1. V3Te4 (C2/m, No. 12): r²SCAN, quasi-harmonic to first order direction-averaged linear expansion coefficient αL(300 K) computed with the r2SCAN functional 16.4 ×10⁻⁶ K⁻¹, average linear thermal expansion coefficient from 300 to 1000 K calculated with r2SCAN 17.1 ×10⁻⁶ K⁻¹, r2SCAN Grüneisen parameter γ at 300 K 1.68, thermal pressure coefficient αK_T at 300 K calculated with r²SCAN 2.76 MPa/K
2. HfNb3C4 (R-3m, No. 166): r²SCAN, quasi-harmonic to first order direction-averaged linear expansion coefficient αL(300 K) computed with the r2SCAN functional 6.2 ×10⁻⁶ K⁻¹, average linear thermal expansion coefficient from 300 to 1000 K calculated with r2SCAN 7.4 ×10⁻⁶ K⁻¹, r2SCAN Grüneisen parameter γ at 300 K 2.00, thermal pressure coefficient αK_T at 300 K calculated with r²SCAN 5.41 MPa/K
3. MnFeSi2 (P21, No. 4): r²SCAN, quasi-harmonic to first order direction-averaged linear expansion coefficient αL(300 K) computed with the r2SCAN functional 10.8 ×10⁻⁶ K⁻¹, average linear thermal expansion coefficient from 300 to 1000 K calculated with r2SCAN 12.1 ×10⁻⁶ K⁻¹, r2SCAN Grüneisen parameter γ at 300 K 1.83, thermal pressure coefficient αK_T at 300 K calculated with r²SCAN 5.83 MPa/K
4. L12 MnNi3: r²SCAN, quasi-harmonic to first order direction-averaged linear expansion coefficient αL(300 K) computed with the r2SCAN functional 11.3 ×10⁻⁶ K⁻¹, average linear thermal expansion coefficient from 300 to 1000 K calculated with r2SCAN 12.1 ×10⁻⁶ K⁻¹, r2SCAN Grüneisen parameter γ at 300 K 1.82, thermal pressure coefficient αK_T at 300 K calculated with r²SCAN 6.23 MPa/K
5. B20 CoSi (P213, No. 198): r²SCAN, quasi-harmonic to first order direction-averaged linear expansion coefficient αL(300 K) computed with the r2SCAN functional 8.7 ×10⁻⁶ K⁻¹, average linear thermal expansion coefficient from 300 to 1000 K calculated with r2SCAN 9.8 ×10⁻⁶ K⁻¹, r2SCAN Grüneisen parameter γ at 300 K 1.86, thermal pressure coefficient αK_T at 300 K calculated with r²SCAN 6.20 MPa/K; vs lab value: linear thermal expansion coefficient = 11.1 10⁻⁶/K (293 to 1073 K)
6. cristobalite-type BAsO4: r²SCAN, quasi-harmonic to first order direction-averaged linear expansion coefficient αL(300 K) computed with the r2SCAN functional 5.3 ×10⁻⁶ K⁻¹, average linear thermal expansion coefficient from 300 to 1000 K calculated with r2SCAN 7.5 ×10⁻⁶ K⁻¹, r2SCAN Grüneisen parameter γ at 300 K 0.41, thermal pressure coefficient αK_T at 300 K calculated with r²SCAN 0.86 MPa/K
7. zinc-blende GeSi: r²SCAN, quasi-harmonic to first order direction-averaged linear expansion coefficient αL(300 K) computed with the r2SCAN functional 4.5 ×10⁻⁶ K⁻¹, average linear thermal expansion coefficient from 300 to 1000 K calculated with r2SCAN 5.4 ×10⁻⁶ K⁻¹, r2SCAN Grüneisen parameter γ at 300 K 0.682, thermal pressure coefficient αK_T at 300 K calculated with r²SCAN 1.13 MPa/K
8. ScInTe3 (R3m, No. 160): r²SCAN+rVV10, quasi-harmonic to first order direction-averaged linear expansion coefficient αL(300 K) computed with the r2SCAN functional 10.4 ×10⁻⁶ K⁻¹, average linear thermal expansion coefficient from 300 to 1000 K calculated with r2SCAN 10.7 ×10⁻⁶ K⁻¹, r2SCAN Grüneisen parameter γ at 300 K 0.75, thermal pressure coefficient αK_T at 300 K calculated with r²SCAN 0.91 MPa/K, αa (300 K, r2SCAN) 9.5 ×10⁻⁶ K⁻¹, αb (300 K, r2SCAN) 9.5 ×10⁻⁶ K⁻¹
9. La3Al11 (Immm, No. 71): r²SCAN, quasi-harmonic to first order direction-averaged linear expansion coefficient αL(300 K) computed with the r2SCAN functional 13.8 ×10⁻⁶ K⁻¹, average linear thermal expansion coefficient from 300 to 1000 K calculated with r2SCAN 14.7 ×10⁻⁶ K⁻¹, r2SCAN Grüneisen parameter γ at 300 K 1.63, thermal pressure coefficient αK_T at 300 K calculated with r²SCAN 2.96 MPa/K
10. Zn2SeS (P-4m2, No. 115): r²SCAN, quasi-harmonic to first order direction-averaged linear expansion coefficient αL(300 K) computed with the r2SCAN functional 7.7 ×10⁻⁶ K⁻¹, average linear thermal expansion coefficient from 300 to 1000 K calculated with r2SCAN 8.3 ×10⁻⁶ K⁻¹, r2SCAN Grüneisen parameter γ at 300 K 0.89, thermal pressure coefficient αK_T at 300 K calculated with r²SCAN 1.62 MPa/K
11. HfTi3N4 (Pm-3m, No. 221): r²SCAN, quasi-harmonic to first order direction-averaged linear expansion coefficient αL(300 K) computed with the r2SCAN functional 8.2 ×10⁻⁶ K⁻¹, average linear thermal expansion coefficient from 300 to 1000 K calculated with r2SCAN 9.6 ×10⁻⁶ K⁻¹, r2SCAN Grüneisen parameter γ at 300 K 2.15, thermal pressure coefficient αK_T at 300 K calculated with r²SCAN 6.86 MPa/K
12. ScAlCO (P63mc, No. 186): r²SCAN, quasi-harmonic to first order direction-averaged linear expansion coefficient αL(300 K) computed with the r2SCAN functional 6.3 ×10⁻⁶ K⁻¹, average linear thermal expansion coefficient from 300 to 1000 K calculated with r2SCAN 8.0 ×10⁻⁶ K⁻¹, r2SCAN Grüneisen parameter γ at 300 K 1.36, thermal pressure coefficient αK_T at 300 K calculated with r²SCAN 3.43 MPa/K
13. orthorhombic GdVO3: r²SCAN, quasi-harmonic to first order direction-averaged linear expansion coefficient αL(300 K) computed with the r2SCAN functional 4.2 ×10⁻⁶ K⁻¹, average linear thermal expansion coefficient from 300 to 1000 K calculated with r2SCAN 4.3 ×10⁻⁶ K⁻¹, r2SCAN Grüneisen parameter γ at 300 K 0.80, thermal pressure coefficient αK_T at 300 K calculated with r²SCAN 2.32 MPa/K
14. B8 BaO: r²SCAN, quasi-harmonic to first order direction-averaged linear expansion coefficient αL(300 K) computed with the r2SCAN functional 16.0 ×10⁻⁶ K⁻¹, average linear thermal expansion coefficient from 300 to 1000 K calculated with r2SCAN 16.7 ×10⁻⁶ K⁻¹, r2SCAN Grüneisen parameter γ at 300 K 1.87, thermal pressure coefficient αK_T at 300 K calculated with r²SCAN 3.49 MPa/K; vs lab value: BaO (Fm-3m): Grüneisen parameter = 1.56; BaO (NaCl type, Fm-3m): linear thermal expansion coefficient = 12.8 10⁻⁶/K (mean coefficient on heating, labelled alpha-1000)
15. BeGeP2 (I-42d, No. 122): r²SCAN, quasi-harmonic to first order direction-averaged linear expansion coefficient αL(300 K) computed with the r2SCAN functional 5.3 ×10⁻⁶ K⁻¹, average linear thermal expansion coefficient from 300 to 1000 K calculated with r2SCAN 6.8 ×10⁻⁶ K⁻¹, r2SCAN Grüneisen parameter γ at 300 K 0.75, thermal pressure coefficient αK_T at 300 K calculated with r²SCAN 1.40 MPa/K
16. Cr4SiSe8 (F-43m): r²SCAN, quasi-harmonic to first order direction-averaged linear expansion coefficient αL(300 K) computed with the r2SCAN functional 10.5 ×10⁻⁶ K⁻¹, average linear thermal expansion coefficient from 300 to 1000 K calculated with r2SCAN 11.1 ×10⁻⁶ K⁻¹, r2SCAN Grüneisen parameter γ at 300 K 0.985, thermal pressure coefficient αK_T at 300 K calculated with r²SCAN 1.73 MPa/K